crystal, system, functional, remark, harmonic wavenumber (intensity-weighted mean) [cm-1]
OH-terminated α-cristobalite SiO2(101) with 4.9 single Si-OH groups per nm², "band of the Hf-Cl stretch of Cl bonded to Hf (2 modes per cell) at the reacting site after the step O-HfCl3* + MeNH2 → O-HfCl2(NHMe)* + HCl (earlier: HfCl4 binds at O-H and loses Cl as HCl), cell area 1.6 nm²", rev-vdW-DF2, "such values missed their lab check in r2SCAN+rVV10; the product may have lower forms; less sure, as it couples to atoms that were held", 353